Simulation summary

When a free-standing 1.19 nm thick (101) film of MoSi2 (I4/mmm) (12 atomic layers, both faces Si-terminated and cut 0.99 Å above the next Mo layer, with 7.4 O atoms/nm² adsorbed in an ordered layer on the top face, 300 K, current along [010]) is calculated with r2SCAN (remark: not checked against measurements), the ballistic conductance normalised to width is 6.82 G₀/nm, the ballistic conductance per unit area is 0.446 ×10¹⁵ S/m², the conductance per unit cross section relative to bulk in the ballistic limit is 4.12, the bulk-normalized conductivity (CRTA, same τ as bulk) is 2.31 and the ballistic conductance ratio G/G_clean (same crystallographic direction) is 0.914.